{"formula": "orthorhombic CaCdMn2Bi4", "sg": "Pmm2, No. 25", "xc": "PBEsol", "remark": "doubtful: the result may have an error that comes from the set-up or the analysis", "mean distance between the cadmium site and the 12 closest atoms [angstrom]": 3.258}
{"formula": "hexagonal LiCd7", "sg": "P-6m2, No. 187", "xc": "PBEsol", "remark": "doubtful", "mean distance between the cadmium site and the 12 closest atoms [angstrom]": 3.066}